ordered Mg0.2Zn0.8Sc in P4/mmm was studied in DFT-PBEsol, where its average DOS within approximately ±0.4 eV of the Fermi level equals 0.892 states/eV per atom.
Within DFT-HSE06, Rh substituting for Ir in Mo3Ir in Pm-3n (1 in 8) is found to have an average DOS within approximately ±0.4 eV of the Fermi level of 0.895 states/eV per atom.